r²SCAN gives neutral zinc on the rhodium site (ZnRh) in MgRh4Zn2Ge in #123 (32-atom cell) a density of states within about 0.4 eV of the Fermi level of 0.226 states/eV per atom.
PET-OMat-S (machine-learned potential) gives Ta2Nb9 in #12 an energy of formation of 0.0 eV per atom.